First-principles data

When Cl substituting for Co at the coincidence interface of Si-terminated CoSi2(111) with N-terminated wurtzite AlN(000-1) (substituting for Co 1.1 Å from the interface plane, one solute atom per 1.10 nm², matched at 9:13 surface cells, rotated by 13.9°, AlN strained by 0.7% and 0.7%) is calculated with DFT (r2SCAN) (remark: not checked against measurements; an idealized interface, with no sites tried inside the AlN; may depend strongly on the coverage), the bulk-to-segregation-site energy difference for the solute, substitutional in bulk CoSi2 as reference (negative = exothermic segregation) is -0.93 eV. We ran DFT (r2SCAN) on Zn on the Co site at the CSL interface between Si-terminated CoSi2(111) and Ta-terminated TaN(0001) in the WC structure (one solute atom per 0.86 nm², matched at 7:12 surface cells, rotated by 10.9°, TaN strained by -2.2% and -2.2%) (remark: not checked against measurements; an idealized interface, with no sites tried inside the TaN) and found that its minimum segregation energy over all sites, relative to a substitutional site in bulk CoSi2 (negative if bound) is -0.33 eV. We ran DFT (r2SCAN) on Cu substituting for Co at the coincidence interface of Si-terminated CoSi2(111) with Si-terminated 3C-SiC(111) (one solute atom per 1.10 nm², matched at 9:13 surface cells, rotated by 13.9°, SiC strained by 1.5% and 1.5%) (remark: not checked against measurements; an idealized interface, with no sites tried inside the SiC) and found that its minimum segregation energy over all sites, relative to a substitutional site in bulk CoSi2 (negative if bound) is -0.28 eV. When Al substituting for Si at the coincidence interface of Si-terminated CoSi2(111) with two sheets of graphene (substituting on the most compressed Si site, one solute atom per 1.10 nm², matched at 3:7 surface cells, rotated by 10.9°, graphene strained by 0.1% and 0.1%) is calculated with r²SCAN+rVV10 (remark: not checked against measurements; an idealized interface, with no sites tried inside the graphene), the bulk-to-segregation-site energy difference for the solute, substitutional in bulk CoSi2 as reference (negative = exothermic segregation) is 0.04 eV.